Simulation summary

Task: estimate the r²SCAN+rVV10 result for (benzene)(1,3-cyclohexadiene)ruthenium adsorbed on clean tungsten (110) surface (in-plane cell area 1.13 nm²) (remark: crowded by its periodic images; the adsorbed molecule has a nearly broken bond).
Answer: energy of molecular adsorption, with negative values meaning bound -5.32 eV

Task: estimate the HSE06 on r²SCAN geometries result for MgO in Fm-3m (in shear on (001) along [100], other stresses relaxed) (remark: on a coarse k-mesh that may miss the band edges).
Answer: E_g at σ_max(r2SCAN) 4.74 eV

Task: estimate the r²SCAN-D4//ωB97X-D3(BJ) result for the gas-phase dissociative ionization e⁻ + AlMe(OAc) → Al(OAc) + CH3⁺ + 2 e⁻ (remark: not checked against measurements).
Answer: thermodynamic energy threshold E_thr at 0 K 12.17 eV

Q: What does TASK on r²SCAN geometries give for 3C-SiC:Sb (F-43m, [Sb] = 1.5×10²¹ cm⁻³, 3.12% of C sites) (regularly spaced neutral dopants, constrained to the pristine r2SCAN cell, no SO coupling) (remark: the same calculation in HSE06 missed its lab check)?
A: The calculated carrier-induced bandgap shift at matched electron density (undoped host, uniform neutralising background) is -0.045 eV, the electron optical effective mass (undoped host, same electron concentration, jellium background) is 0.346 m0 and the Drude plasma frequency of the pristine host with the same electron concentration and a uniform compensating background is 2.45 eV.

Q: What does r²SCAN give for an O atom (bonded to 2 Ga and 1 Zn; 3.03 Å from the defect) at interstitial H (charge -1; as H on metal; nearest metals Zn at 1.7 Å, Zn at 1.7 Å, In at 2.6 Å, Ga at 3.3 Å and Zn at 3.3 Å) in amorphous InGaZnO4 (remark: such values missed their lab check; a learned potential made the glass; usually not the lowest form at this charge)?
A: The oxygen-17 quadrupolar coupling C_Q is 4.48 MHz and the EFG tensor asymmetry is 0.51.

Q: What does HSE06 on r²SCAN geometries give for an O atom (bonded to 1 In and 2 Ga; 3.64 Å from the defect) at an O vacancy holding one H (charge -1; as H on metal; the missing O was bonded to 1 In and 2 Ga; nearest metals Ga at 1.8 Å, In at 2.1 Å, Ga at 2.7 Å, In at 3.2 Å and Zn at 3.3 Å) in amorphous 2:1:1 indium-gallium-zinc oxide (remark: such values missed their lab check; a learned potential made the glass; it may ionize in a larger cell; metals trap two of the electrons, and in HSE06 such forms are almost never as stable as charge +1; includes a lasting rearrangement of the glass)?
A: The oxygen-17 quadrupolar coupling C_Q is 4.76 MHz.

Q: What does ωB97M-V/SMD//B3LYP-D4 give for the reaction HF + Si(NH2)3(SiH3) → SiF(NH2)3 + SiH4 in aqueous solution (un-ionized molecules at 1 M in pure water, without explicit solvation) (remark: checked against only a few measurements; the continuum hydrates HF too weakly)?
A: The reaction free energy at 25 °C is -174.0 kJ mol⁻¹ and the electronic reaction energy ΔE is -168.0 kJ mol⁻¹.

Q: What does r²SCAN+rVV10 give for one N2 molecule in densified amorphous SiO2 (at one cell's bottleneck, in a ring of 9 Si and 9 O atoms, centred 2.12 Å from the nearest atom of the undisturbed glass, closest contact N to O 2.42 Å) (remark: not checked against measurements; the glass is a bond-switching model)?
A: The activation energy for permeation, from the gas phase to the top of the easiest path through the glass is 2.02 eV, the diffusion barrier (highest point on the lowest-barrier path through the glass, relative to the lowest-energy site) is 1.99 eV and the zero-point energy (ZPE) correction to the energy barrier for permeation is 0.07 eV.

Q: What does optB88-vdW on rev-vdW-DF2 geometries give for an ordered monolayer of the carboxylic acid C19H38O2 (R-COOH → RCOO* + ½ H2, R = octadecyl) on bare Cu(100) (5.26 molecules per nm², 2 per cell) (remark: this kind of calculation missed its lab check; such changes were mostly too negative; noisy by about 0.05 eV)?
A: The work function change upon coating is -0.77 eV.

Q: What does r²SCAN give for an O atom (bonded to 2 Ga and 2 Zn; 3.61 Å from the defect) at an O vacancy holding two H (charge +2; as one H on metal and a hydroxyl; the missing O was bonded to 1 In and 3 Zn; nearest metals Zn at 2.0 Å, Zn at 2.0 Å, In at 2.1 Å, Zn at 2.4 Å and Zn at 3.6 Å) in amorphous 1:1:2 indium-gallium-zinc oxide (remark: such values missed their lab check; a learned potential made the glass)?
A: The oxygen-17 quadrupolar coupling C_Q is 2.04 MHz and the EFG tensor asymmetry is 0.70.

Task: estimate the scalar-relativistic CCSD(T) result for a single gas-phase pair of neutral Cl and Zr atoms (lowest-energy electronic solution found, head-on encounter, energy as E_CM) (remark: not checked against measurements; less sure, as one determinant describes the pair poorly).
Answer: minimum approach distance at an energy of 1 eV 1.738 Å and minimum approach distance at an energy of 3 eV 1.678 Å

Task: estimate the r²SCAN+rVV10 result for 4H-SiC(0001), with one H on each top Si atom, after adsorbing 3.1 HCl per nm² (0.98 nm² cell) (remark: a rebuilt layer, which a real surface needn't reach; on the hexagonally stacked one of this polytype's two terraces).
Answer: mean Bader charge before the modification (lifted surface Si bonded to 1 Cl and 1 H of the added atoms) 2.87 e, mean Bader charge after the modification (lifted surface Si bonded to 1 Cl and 1 H of the added atoms) 2.86 e, mean length of the intact back bonds to C before the modification (lifted surface Si bonded to 1 Cl and 1 H of the added atoms) 1.879 Å and mean length of the intact back bonds to C after the modification (lifted surface Si bonded to 1 Cl and 1 H of the added atoms) 1.891 Å

Q: What does ωB97M-V//r²SCAN+rVV10 with a CCSD(T) cluster correction give for the reaction PH3(g) + H* → PH2* + H2(g) (exchange with a surface group; the two bonds swap partners) at a surface Sn atom next to Ge on Ge(001)-(2×1):H (in-plane supercell area 2.56 nm²) (remark: not checked against measurements)?
A: The ΔE_ads before reaction (negative if bound) is -0.22 eV, the overall reaction energy, from separated reactants to separated products is -0.40 eV, the energy of the adsorbed products relative to the separated reactants, before desorption is -0.46 eV and the desorption energy of the gaseous product is 0.06 eV.

Task: estimate the PBEsol (partly with r²SCAN force constants) + T-matrix and Boltzmann transport result for a sodium interstitial in GaAs (charge state +1, free-carrier scattering neglected, defect concentration 1 × 10²⁰ cm⁻³, T = 300 K, RTA) (remark: the same calculation in r2SCAN missed its lab check on dopants that give free carriers; the defect's scattering is probably a little low).
Answer: phonon frequency f_50 at 50% of the accumulated κ_ph 1.4 THz and phonon MFP Λ at κ_cum/κ_L = 50% 280 nm

Q: What does r²SCAN+rVV10//rev-vdW-DF2 give for SiBr2Cl2_ad → SiBrCl2_ad + Br_ad on TiSi2(021) (C49 phase, Si termination, axes b > c > a) (remark: not checked against measurements)?
A: The reaction energy at infinite separation of the adsorbed species is -1.46 eV.

Q: What does r²SCAN give for a Zn atom (bonded to 4 O; 3.65 Å from the defect) at an O vacancy (charge 0; the missing O was bonded to 1 Ga and 2 Zn; nearest metals Zn at 1.5 Å, Ga at 1.6 Å, Zn at 1.8 Å, Zn at 3.4 Å and In at 3.6 Å) in amorphous 1:1:4 indium-gallium-zinc oxide (remark: not checked against measurements; a learned potential made the glass; with the core hole its sign may differ)?
A: The Zn 1s binding energy shift in the initial-state approximation, relative to the Zn mean in the pristine film is -0.51 eV and the Zn 1s binding energy shift in the initial-state approximation, relative to the same atom without the defect is 0.01 eV.

Task: estimate the r²SCAN-D4/SMD//B3LYP-D4 result for OH⁻ attack on a Si(OH)3-N(CH3)2 cluster representing SiCN with Si–N bond rupture in aqueous medium (with 3 extra explicit water molecules and 1 M etchant, via an associative route) (remark: this method missed its lab check).
Answer: Gibbs free energy of the reactant complex relative to the separated reactants at 25 °C -16.6 kJ mol⁻¹, Gibbs free energy of the first transition state (Si-O bond formation and 2 H transfers) relative to the separated reactants at 25 °C 30.0 kJ mol⁻¹, ΔG_IM relative to the sum of the isolated reactants (adduct intermediate, T = 25 °C) -23.1 kJ mol⁻¹, ΔG(isolated reactants → transition state 2) for cleavage of the Si–N bond at 25 °C -20.4 kJ mol⁻¹ and relative free energy of the product complex (PC) at 25 °C, with the sum of the isolated reactants set to zero -68.1 kJ mol⁻¹

Task: estimate the PBE0-D3(BJ)//ωB97X-D3(BJ) result for the gas-phase dissociative ionization e⁻ + AlCl(NH2) → AlCl⁺ + NH2 + 2 e⁻ (remark: not checked against measurements).
Answer: thermodynamic energy threshold E_thr at 0 K 11.65 eV

Task: estimate the transition-state theory on ωB97M(2)//PBE0-D3(BJ) result for the gas-phase reaction Fe(iPr-amd)2 + NH3 → Fe(NH2)(iPr-amd) + HiPr-amd (iPr-amd: N,N'-diisopropylacetamidinato) (remark: not checked against measurements; the saddle lies below the separated products; the reactants first form a complex; the barrier from the reactants' complex may be much higher).
Answer: base-10 logarithm of the per-molecule reaction rate in s⁻¹ at 200 °C and p(co-reactant) = 100 Pa 0.3, base-10 logarithm of the per-molecule reaction rate in s⁻¹ at 300 °C and p(co-reactant) = 100 Pa 2.1 and base-10 logarithm of the per-molecule reaction rate in s⁻¹ at 400 °C and p(co-reactant) = 100 Pa 2.2

Q: What does TASK on r²SCAN geometries give for InAs (F-43m) at 6.25% C occupancy of the As site (1.1×10²¹ C atoms per cm³) (periodic impurity array (q = 0), undoped r2SCAN+rVV10 latt. params., w/o SOC) (remark: the same calculation in HSE06 missed its lab check)?
A: The calculated change in E_g on adding as many holes to the undoped host in jellium is 0.024 eV, the optical band gap widening (undoped host, same hole concentration, jellium background) is 0.596 eV, the hole optical effective mass (undoped host, same hole concentration, jellium background) is 0.490 m0 and the unscreened plasma energy of the pristine host with as many holes and a uniform compensating background charge is 1.77 eV.

Task: estimate the rev-vdW-DF2//r²SCAN+rVV10 result for the reaction SiMe2(nOct)(NMe2) → SiMe2(nOct)* + NMe2* (SiMe2(nOct)(NMe2) = (dimethylamino)dimethyl(octyl)silane) on clean molybdenum (110) surface (in-plane cell area 1.54 nm²) (remark: r2SCAN+rVV10 missed its lab check on barriers; crowded by its periodic images).
Answer: ΔE‡ (from the adsorbed state) 0.62 eV and E_TS relative to the separated reactants -1.20 eV

Task: estimate the PBEsol + Boltzmann transport with a constant mean free path result for Ca2Zn3Sn6 in Cmcm (at the r2SCAN equilibrium geometry, lattice constants ordered c < a < b) (remark: the same calculation in r2SCAN missed its lab check; the mean Hall coefficient's sign depends on the scattering that is assumed).
Answer: low-field Hall coefficient R_0 for H ∥ a at T = 295 K 9.14 ×10⁻¹⁰ m³/C, ordinary low-field Hall coefficient R_H for B ∥ b at 295 K (negative for electrons) -6.74 ×10⁻¹⁰ m³/C, low-field ordinary Hall coefficient R_H at 295 K for B ∥ c 5.55 ×10⁻¹⁰ m³/C and direction-averaged initial slope dρ_H/dB of the ordinary Hall resistivity at 295 K (negative if electron-like) 2.65 ×10⁻¹⁰ m³/C

Q: What does r²SCAN+rVV10 give for polar orthorhombic (Pca21) ZrO2 with N on 3.12% of the anion sites and compensating vacancies on 1.56% of the O sites ((111) film at 0% biaxial strain, Zr32O61N2 cell, single domain, axis 1 the long one and 3 along the polarization as counted from fluorite) (remark: not checked against measurements)?
A: The e33 piezoelectric coefficient is -1.30 C/m2, the e31 piezoelectric coefficient is -1.34 C/m2, the e32 piezoelectric coefficient is -1.64 C/m2, the e15 piezoelectric coefficient is -0.18 C/m2 and the e24 piezoelectric coefficient is 0.70 C/m2.

Q: What does GGA-PBEsol give for interstitial La in bixbyite In2O3 in Ia-3 (in the lowest form on its migration path) (remark: not checked against measurements)?
A: The min eig(P_ij), elastic dipole tensor, q = +3, E_F − E_VBM = 0 (positive for expansion) is 21.3 eV, the middle eigenvalue of the elastic dipole tensor, charge state +3, E_F at the valence band maximum (positive for lattice expansion) is 22.5 eV and the largest eigenvalue of the defect force-dipole tensor at charge +3, with the Fermi level at the valence band edge (positive when the defect expands the lattice) is 22.5 eV.

Task: estimate the ωB97X-D3(BJ) result for the product complex for the gas-phase protonolysis reaction Ir(CH2CHCH2)(CO)3 + HCl → IrCl(CO)3 + CH3CHCH2 (S = 0).
Answer: entropy relative to the separated reactants at 298 K and 1 bar -137.3 J/(mol K) and net Hirshfeld charge on the first reactant moiety 0.24 e

Q: What does binary-encounter-Bethe (BEB) theory on Hartree-Fock orbitals with an ωB97M-V threshold give for gaseous FeBr(CO)4 (name: bromotetracarbonyliron) (remark: not checked against measurements; Hartree-Fock's electronic state may differ from DFT's)?
A: The total electron ionization cross section at 70 eV is 15.6 Å², the total electron ionization cross section at 100 eV is 16.0 Å², the total electron ionization cross section at 200 eV is 13.8 Å², the total electron ionization cross section at 500 eV is 8.69 Å² and the total electron ionization cross section at 1000 eV is 5.45 Å².

Task: estimate the r²SCAN result for Zr5Ge3 in P6_3/mcm (r2SCAN lattice parameters and atomic positions).
Answer: ballistic conductance per unit area across the (0001) plane 0.357 ×10¹⁵ S/m², ballistic conductance per unit area across the (10-10) plane 0.238 ×10¹⁵ S/m², ballistic conductance per unit area across the (11-20) plane 0.241 ×10¹⁵ S/m² and ballistic conductance per unit area across the (10-11) plane 0.331 ×10¹⁵ S/m²

Q: What does r²SCAN give for a Zn atom (bonded to 5 O; to 4 O without the defect; 2.52 Å from the defect) at interstitial H (charge -1; as a hydroxyl; nearest metals Zn at 2.4 Å, Zn at 2.5 Å, In at 2.5 Å, Zn at 2.5 Å and In at 2.9 Å) in amorphous In-Ga-Zn oxide (In:Ga:Zn = 5:1:6) (remark: such values missed their lab check; a learned potential made the glass; metals trap two of the electrons, and in HSE06 such forms are almost never as stable as charge +1; includes a lasting rearrangement of the glass)?
A: The ⁶⁷Zn NQCC (C_Q) is 29.9 MHz and the EFG tensor asymmetry is 0.53.

Task: estimate the binary-encounter-Bethe (BEB) theory on Hartree-Fock orbitals with an ωB97M-V threshold result for gaseous Nb(NtBu)F (name: (tert-butylimido)fluoroniobium) (remark: not checked against measurements; Hartree-Fock's electronic state may differ from DFT's).
Answer: rate coefficient for ionization by electron impact (Maxwell–Boltzmann distribution, k_BT_e = 2 eV) 8.4e-16 m³/s, rate coefficient for ionization by electron impact (Maxwell–Boltzmann distribution, k_BT_e = 3 eV) 4.9e-15 m³/s, rate coefficient for ionization by electron impact (Maxwell–Boltzmann distribution, k_BT_e = 5 eV) 2.6e-14 m³/s and rate coefficient for ionization by electron impact (Maxwell–Boltzmann distribution, k_BT_e = 10 eV) 1.3e-13 m³/s

Q: What does r²SCAN give for a phosphorus-on-boron substitution in zinc-blende BN (q = +2)?
A: The onsite force constant Φ_ii of the phosphorus atom along any direction is 56.7 eV/Å².

Q: What does RPBE//r²SCAN+rVV10 give for AlN(10-10), with one NH2 on each top Al and one H on each top N, after replacing 2.2 NH2 per nm² by Cl (0.93 nm² slab cell)?
A: The modification-induced vacuum level shift, measured against the potential deep inside the slab is 0.85 eV.

Q: What does r²SCAN give for interstitial C at the coincidence interface of B20 CoSi(001) with Ta-terminated WC-type TaN(0001) (1 solute per 1.54 nm², 8:21 surface unit cell match, twist angle 0°, TaN strain -0.5% and -1.5%) (remark: this method missed its lab check; an idealized interface, with no sites tried inside the TaN; the host has moments that may be an artifact; the interface was relaxed in a higher electronic state; a lower, rearranged form isn't counted; the conductor would break within itself first)?
A: The Rice-Wang change in cleavage work per impurity atom (negative when embrittling), impurity left on the TaN side of the cleaved interface is -1.01 eV and the solute effect on work of separation, ΔW_sep per unit area, solute on the TaN cleavage surface is -0.11 J m-2.